Fd-3m diamond doped to a level of 1.4×10²¹/cm³ by replacing 0.781% of its C with Bi, periodic array of neutral dopants, at the undoped r2SCAN lattice, no spin-orbit coupling
functional: HSE06 on r²SCAN geometries
remark: not checked against measurements; its carriers are neither clearly free nor bound
calculated change in the band gap on doping (between the host-like band edges): -0.341 eV